First-principles data

amorphous InGaZnO₄ quenched at 270 K/ps, O atom (neighbours Ga at 1.99 Å (which has 5 O), In at 2.07 Å (5 O), In at 2.07 Å (4 O); 3.12 Å from the defect) at an O vacancy holding one H (charge +1; as H on metal; the missing O was bonded to 2 In, 1 Ga and 1 Zn; nearest metals In at 2.0 Å, Zn at 2.2 Å, In at 2.8 Å, Ga at 3.3 Å and Ga at 3.5 Å)
functional: LAK on r²SCAN geometries
remark: such values missed their lab check; a learned potential made the glass; includes a lasting rearrangement of the glass
quadrupole coupling C_Q of ¹⁷O: 4.91 MHz
field-gradient asymmetry η: 0.40